Simulation summary

compound; system; functional; quadrupole coupling eQVzz/h of ²⁷Al [MHz]; field-gradient asymmetry η; net spin on the atom (in its Voronoi cell) [electrons]
theta-alumina; vacant Al site, charge -2, spin 1/2, on the Al site with 4 O at a mean 1.77 Å, about Cs symmetry, nucleus: Al with 6 O at 1.84 to 1.96 Å, part of the defect, 3.55 Å from the atom with the most spin; DFT-HSE06; 5.17; 0.67; 0.000